Calculated properties

| formula | system | theory | aluminum-27 nuclear quadrupole coupling eQV_zz/h [MHz] | asymmetry parameter η | spin density integrated over the atom's Voronoi cell [electrons] | s-projected spin magnetization within the atom's PAW sphere [electrons] | p contribution to the site's PAW-sphere spin magnetisation [electrons] | d-projected spin magnetization within the atom's PAW sphere [electrons] |
|---|---|---|---|---|---|---|---|---|
| corundum (Al2O3) | Mg_Al–Zr_Al pair, charge +1, spin 1/2, about C1 symmetry, nucleus: Al with 6 O at 1.81 to 2.01 Å, 1.84 Å from the atom with the most spin | HSE06 | -3.50 | 0.81 | -0.009 | -0.003 | -0.005 | -0.002 |